Simulation summary

C6H7N3O2 (space group P21/c) by r2SCAN+rVV10 -> shortest H–N distance 1.01 Å, shortest C–H distance 1.08 Å, shortest O–N distance 1.24 Å, shortest C–N distance 1.35 Å
rubidium palladium ruthenium oxide (RbPdRu2O8) (space group C2/m) by r²SCAN -> shortest Ru–O distance 1.72 Å, shortest Pd–O distance 2.00 Å, shortest Rb–O distance 2.93 Å
ScCoAs (space group P21/m) by r²SCAN -> shortest Co–As distance 2.36 Å, shortest Sc–As distance 2.68 Å
thallium iron bromide (TlFeBr4) (space group Pnna) by r2SCAN+U+rVV10 -> shortest Fe–Br distance 2.36 Å, shortest Tl–Br distance 3.35 Å
silver manganese fluoride (Ag5Mn2F12) (space group C2/m) by r2SCAN+U -> shortest Mn–F distance 1.82 Å, shortest Ag–F distance 2.14 Å
ordered Mg0.8Zn0.2Pt3 (space group P4/mmm) by r²SCAN -> NN Pt–Pt separation 2.75 Å, shortest Pt–Zn distance 2.75 Å, shortest Mg–Pt distance 2.77 Å
strontium aluminum plutonium oxide (SrAlPuO6) (space group P-31c) by r²SCAN -> shortest Al–O distance 1.92 Å, shortest Pu–O distance 2.00 Å, shortest Sr–O distance 2.52 Å
silver germanide (Ag7Ge) (space group Fm-3m) by r²SCAN -> NN Ag–Ag separation 2.90 Å, shortest Ag–Ge distance 2.90 Å
intermetallic CoPt2 (space group Immm) by r²SCAN -> NN Pt–Pt separation 2.66 Å, shortest Co–Pt distance 2.68 Å
EuRuB4 (space group Pbam) by r²SCAN -> NN B–B separation 1.72 Å, shortest Ru–B distance 2.28 Å, shortest Eu–B distance 2.67 Å
intermetallic Ta2RuPt (space group I4/mmm) by r²SCAN -> shortest Ta–Pt distance 2.80 Å, shortest Ta–Ru distance 2.80 Å
YAgTe2O8 (space group I-4) by r²SCAN -> shortest Te–O distance 1.83 Å, shortest Y–O distance 2.36 Å, shortest Ag–O distance 2.47 Å
ZnFeAs2O7 (space group P21/c) by r2SCAN+U -> shortest As–O distance 1.65 Å, shortest Fe–O distance 1.97 Å, shortest Zn–O distance 2.03 Å
intermetallic Mg2Pd2In (space group Fdd2) by r²SCAN -> shortest Mg–Pd distance 2.68 Å, shortest Pd–In distance 2.68 Å
Y2MgCu16 (space group R3m) by r²SCAN -> NN Cu–Cu separation 2.44 Å, shortest Mg–Cu distance 2.49 Å, shortest Y–Cu distance 2.92 Å
gadolinium manganese copper phosphide (Gd2Mn3Cu9P7) (space group P-6) by r²SCAN -> shortest Cu–P distance 2.34 Å, shortest Mn–P distance 2.48 Å, shortest Gd–P distance 2.90 Å